Calculated properties

At the RPBE on r2SCAN+rVV10 geometries level, a shorted capacitor of polar (Pca21) Hf0.5Zr0.5O2 (001) between RuAl(110) electrodes (8 cation planes thick, ordered alloy, CsCl-type RuAl strained to fit the film, abrupt single-domain model, polarization counted from cubic fluorite, with 1/2 H added for each outermost cation at its top interface, polarized toward the top interface) (remark: not checked against measurements; includes any change in the interface's reconstruction) shows an energy of hydrogenating the interface from its stoichiometric state, referenced to H$_{2}$ at 0 K, uncorrected of -0.41 eV per H added. At the PBEsol on r2SCAN+rVV10 geometries level, ferroelectric orthorhombic (Pca2_1) Hf$_{0.5}$Zr$_{0.5}$O$_{2}$(111) sandwiched between short-circuited Pt(111) electrodes (6 cation planes thick, ordered alloy, fcc Pt strained to fit the film, abrupt single-domain model, polarization counted from cubic fluorite, with 1/2 H added for each outermost cation at its top interface, polarized toward the top interface) (remark: not checked against measurements; an electrode reconstructed; an electrode reconstructed in the reference capacitor; includes any change in the interface's reconstruction) shows an energy of hydrogenating the interface from its stoichiometric state, referenced to H$_{2}$ at 0 K, uncorrected of -0.25 eV per H added.